Simulation summary

Within DFT (LDA), InLiO in P4/mmm (+0.5% biaxial strain in the (001) plane) is found to have a cell volume per atom of 12.9 Å^3/atom.